{"compound": "NiAs-type NiBi", "system": "uniaxially strained by -2% along [0001]", "method": "PBEsol", "remark": "without LO-TO splitting", "top zone-centre optical mode [1/cm]": 241}
{"compound": "Sc3YGaN5", "space_group": "#8", "method": "PET-OMat-S (machine-learned potential)", "remark": "without LO-TO splitting", "top zone-centre optical mode [1/cm]": 598}
{"compound": "MgZnSiO4", "space_group": "#24", "method": "MACE-MPA-0 (machine-learned potential)", "remark": "without LO-TO splitting", "top zone-centre optical mode [1/cm]": 863}
{"compound": "MnFeCo2", "space_group": "#119", "method": "PET-OMat-S (machine-learned potential)", "remark": "not the ground state; without LO-TO splitting", "top zone-centre optical mode [1/cm]": 248}